First-principles data

Compound & Symmetry & Theory & Result \\
\hline
HgZn2S3 (mercury zinc sulfide) & #44 & WC & calculated minimum direct energy gap 0.919 eV \\
AlScPAs & #115 & r²SCAN & me* 0.50 m0 \\